Calculated properties

According to r²SCAN, a Li atom occupying a Zn lattice site in a sheet of ZnIn$_2$Se$_4$ (zinc indium selenide) (1-in-4 replacement) (remark: doubtful) has a work function of 6.79 eV. At the rev-vdW-DF2 level, the (100) surface of Y2Au2Bi (P4/mbm) (3.9 Å film) shows a work function of 4.33 eV. According to r2SCAN+SOC, a (11$\bar{2}$0)-oriented surface of La-Rh compound La$_2$Rh (R$\bar{3}$m) (d$_{slab}$ = 4.2 Å) has a work function of 2.79 eV. At the PBEsol level, the CoSc$_2$SiGe(010) surface (C2/m) (d$_{slab}$ = 7.9 Å) shows a work function of 4.14 eV. At the rMS-RPBEl level, a (110)-oriented surface of Mg-Pd-Au-Zn compound MgPdAuZn (F$\bar{4}$3m) (d$_{slab}$ = 8.8 Å) shows a work function of 4.22 eV. According to r²SCAN, the (100) surface of LaNiRuGe2 (I-4m2) (10.2 Å film) has a work function of 3.66 eV. According to r²SCAN, a (0001)-oriented surface of CuZnAs (copper zinc arsenide) (P$\bar{3}$m1) (d$_{slab}$ = 14.4 Å) has a work function of 5.17 eV. According to BEEF-vdW, a (101) slab of PtTe (platinum telluride) (thickness ≈ 14 Å, O substituted for the outermost Te) has a work function of 5.56 eV. At the AM05 level, the (110) surface of TiTcCoSn (F-43m) (6.5 Å film) shows a work function of 4.12 eV. According to r²SCAN, a (001)-oriented surface of Ti-Ta-Co compound Ti$_6$TaCo$_5$ (Immm) (d$_{slab}$ = 18.9 Å) (remark: doubtful) has a work function of 4.13 eV. At the PBEsol level, a (110) slab of Sc-Au-Ag compound Sc$_2$Au$_3$Ag (thickness ≈ 12 Å, Li substituted for the outermost Ag) shows a work function of 4.14 eV. According to r²SCAN, a (11$\bar{2}$0)-oriented surface of WB$_2$ (tungsten boride) (R$\bar{3}$m) (d$_{slab}$ = 6.0 Å) has a work function of 4.84 eV. At the LDA level, the (100) surface of ZrGaSe (P4/nmm) (9.1 Å film) shows a work function of 4.46 eV. At the EV93 level, a (110)-oriented surface of Sc$_4$O (scandium oxide) (Cmce) (d$_{slab}$ = 5.6 Å) shows a work function of 2.68 eV. According to r2SCAN+rVV10, the (11-20) surface of Ta2CN (P-6m2) (8.9 Å film) has a work function of 4.61 eV. According to r²SCAN, a (100) slab of Ca-Au-Zn compound CaAuZn$_3$ (approximately 8 Å thick) has a work function of 3.58 eV.